Calculated properties

Task: estimate the r2SCAN result for Mn3Ni12Si (P4/mmm, No. 123).
Answer: average QTAIM charge of Mn 0.68 e, average QTAIM charge of Ni -0.21 e and average QTAIM charge of Si 0.42 e

Task: estimate the r²SCAN+rVV10 result for NiRu3Sb12 (R-3, No. 148).
Answer: average QTAIM charge of Ni -0.27 e, average QTAIM charge of Ru -0.52 e and average QTAIM charge of Sb 0.15 e

Task: estimate the r²SCAN+rVV10 result for C16H28Cu4I4N4O2S2 (P-1, No. 2).
Answer: average QTAIM charge of I -0.48 e

Q: What does r2SCAN give for Ca2Ni3N2 (Cmce)?
A: The average QTAIM charge of Ca is 1.43 e, the average QTAIM charge of Ni is 0.05 e and the average QTAIM charge of N is -1.50 e.

Task: estimate the r²SCAN+U result for Sr3Ca5Mn7FeO24 (Cm, No. 8).
Answer: average QTAIM charge of Sr 1.61 e, average QTAIM charge of Ca 1.62 e, average QTAIM charge of Mn 2.02 e, average QTAIM charge of Fe 1.98 e and average QTAIM charge of O -1.21 e

Task: estimate the r2SCAN result for Li2Au (Pnma, No. 62).
Answer: average QTAIM charge of Li 0.86 e and average QTAIM charge of Au -1.71 e

Q: What does r²SCAN+rVV10 give for KFeSe2 (C2/c, No. 15)?
A: The average QTAIM charge of K is 0.83 e, the average QTAIM charge of Fe is 0.94 e and the average QTAIM charge of Se is -0.88 e.

Task: estimate the r2SCAN result for NaBiO2 (P2/c, No. 13).
Answer: average QTAIM charge of Na 0.88 e, average QTAIM charge of Bi 1.75 e and average QTAIM charge of O -1.31 e

Task: estimate the r²SCAN+U+rVV10 result for C2H7Cl2MnNO2 (C2/c).
Answer: average QTAIM charge of N -1.19 e, average QTAIM charge of H 0.31 e, average QTAIM charge of Mn 1.51 e, average QTAIM charge of C 0.82 e, average QTAIM charge of O -1.31 e and average QTAIM charge of Cl -0.76 e

Task: estimate the r2SCAN result for Nd2Ru2O7 (Fd-3m).
Answer: average QTAIM charge of Nd 2.23 e, average QTAIM charge of Ru 1.89 e and average QTAIM charge of O -1.17 e

Q: What does r2SCAN give for ScHf3Zn8 (P3m1, No. 156)?
A: The average QTAIM charge of Sc is 1.41 e, the average QTAIM charge of Hf is 1.05 e and the average QTAIM charge of Zn is -0.57 e.

Task: estimate the r2SCAN result for CoIr6Zn (C2/m).
Answer: average QTAIM charge of Co 0.59 e, average QTAIM charge of Ir -0.21 e and average QTAIM charge of Zn 0.67 e

Task: estimate the r2SCAN result for Zr5CuGe3 (P63/mcm, No. 193).
Answer: average QTAIM charge of Zr 1.23 e, average QTAIM charge of Cu -1.02 e and average QTAIM charge of Ge -1.71 e

Q: What does r²SCAN+rVV10 give for C9H12CuN2O7 (P-1, No. 2)?
A: The average QTAIM charge of N is -1.33 e, the average QTAIM charge of H is 0.35 e, the average QTAIM charge of Cu is 1.24 e, the average QTAIM charge of C is 0.66 e and the average QTAIM charge of O is -1.25 e.

Task: estimate the r²SCAN+rVV10 result for C14H12CoF2O6 (P21/c, No. 14).
Answer: average QTAIM charge of Co 1.47 e, average QTAIM charge of H 0.27 e, average QTAIM charge of C 0.31 e, average QTAIM charge of O -1.26 e and average QTAIM charge of F -0.70 e

Q: What does r2SCAN give for PdCuAg2 (P4/mmm, No. 123)?
A: The average QTAIM charge of Pd is -0.27 e, the average QTAIM charge of Cu is 0.20 e and the average QTAIM charge of Ag is 0.03 e.

Task: estimate the r²SCAN+rVV10 result for Np2ZrS6 (C2/m, No. 12).
Answer: average QTAIM charge of Np 2.03 e, average QTAIM charge of Zr 2.22 e and average QTAIM charge of S -1.05 e

Q: What does r²SCAN+rVV10 give for Os2O3F7 (P21/c, No. 14)?
A: The average QTAIM charge of Os is 2.86 e, the average QTAIM charge of O is -0.56 e and the average QTAIM charge of F is -0.58 e.

Q: What does r2SCAN give for ordered Zn2Ga0.5Al0.5 (F-43m, No. 216)?
A: The average QTAIM charge of Zn is -0.11 e, the average QTAIM charge of Ga is -0.06 e and the average QTAIM charge of Al is 0.49 e.

Task: estimate the r2SCAN result for TaNb2O6 (P42/mnm, No. 136).
Answer: average QTAIM charge of Ta 2.97 e, average QTAIM charge of Nb 2.32 e and average QTAIM charge of O -1.27 e

Task: estimate the r²SCAN+U result for KMnF4 (potassium tetrafluoromanganate(III)) (P21/c, No. 14).
Answer: average QTAIM charge of K 0.91 e, average QTAIM charge of Mn 2.04 e and average QTAIM charge of F -0.74 e

Q: What does r2SCAN give for Sr2Cu2TeSF2 (P4mm, No. 99)?
A: The average QTAIM charge of Sr is 1.61 e, the average QTAIM charge of Cu is 0.32 e, the average QTAIM charge of Te is -0.98 e, the average QTAIM charge of S is -1.16 e and the average QTAIM charge of F is -0.87 e.

Q: What does r²SCAN+U give for Mn2Fe3Sb(PO4)6 (R3, No. 146)?
A: The average QTAIM charge of Mn is 1.64 e, the average QTAIM charge of Fe is 2.08 e, the average QTAIM charge of Sb is 3.25 e, the average QTAIM charge of P is 3.90 e and the average QTAIM charge of O is -1.51 e.

Task: estimate the r²SCAN+rVV10 result for Y5SiTe4 (I4/m).
Answer: average QTAIM charge of Y 1.66 e, average QTAIM charge of Si -2.30 e and average QTAIM charge of Te -1.50 e

Task: estimate the r2SCAN result for Co4Zn5 (I4/mmm, No. 139).
Answer: average QTAIM charge of Co -0.06 e and average QTAIM charge of Zn 0.05 e

Q: What does r2SCAN give for USiSe (I4/mmm)?
A: The average QTAIM charge of U is 1.66 e, the average QTAIM charge of Si is -0.61 e and the average QTAIM charge of Se is -1.05 e.

Task: estimate the r²SCAN+rVV10 result for BaAgInTe3 (P21/m, No. 11).
Answer: average QTAIM charge of Ag 0.14 e, average QTAIM charge of Ba 1.41 e, average QTAIM charge of In 0.83 e and average QTAIM charge of Te -0.80 e

Task: estimate the r²SCAN+rVV10 result for C14H11N3O5 (P-1, No. 2).
Answer: average QTAIM charge of C 0.19 e, average QTAIM charge of H 0.10 e, average QTAIM charge of O -0.65 e and average QTAIM charge of N -0.20 e

Task: estimate the r²SCAN+rVV10 result for Rb3Au2TlSb2 (Pm, No. 6).
Answer: average QTAIM charge of Rb 0.75 e, average QTAIM charge of Au -0.68 e, average QTAIM charge of Tl 0.22 e and average QTAIM charge of Sb -0.55 e

Q: What does r2SCAN give for La4Ni2Hg3 (P2/m, No. 10)?
A: The average QTAIM charge of La is 1.31 e, the average QTAIM charge of Ni is -0.95 e and the average QTAIM charge of Hg is -1.11 e.

Q: What does r2SCAN give for double perovskite La2MgZrO6?
A: The average QTAIM charge of La is 2.13 e, the average QTAIM charge of Mg is 1.76 e, the average QTAIM charge of Zr is 2.59 e and the average QTAIM charge of O is -1.44 e.

Q: What does r2SCAN give for Zr4MnCu3 (P4/mmm)?
A: The average QTAIM charge of Zr is 1.18 e, the average QTAIM charge of Mn is -0.91 e and the average QTAIM charge of Cu is -1.27 e.